trigonal MgCd₂SSe₂ [P3m1] was studied in r2SCAN, where its conduction-band effective mass equals 0.22 m_e.